* MgCdS2 (P3m1), on the lattice of MgZnS2: LDA electron band mass 0.20 mₑ
* C3BrN (#11): vdW-DF-C09 electron band mass 0.86 mₑ
* Cu2ZnSiSe2Te2 (C2): HSE06 electron band mass 0.14 mₑ
* BaLuCuS2Se (#63): BLYP electron band mass 0.60 mₑ
* Al2B2N3As (#44): r2SCAN electron band mass 0.50 mₑ
* ordered Mg0.4Zn0.6S0.2Se0.8 (#160): r2SCAN electron band mass 0.18 mₑ
* LuAlO3 (#160), keeping the BiAlO3 lattice: LDA electron band mass 0.36 mₑ
* Ag2Se (#224): LDA+SOC electron band mass 0.26 mₑ [experiment: Ag2Se (P212121): electron mass = 0.32 m_e]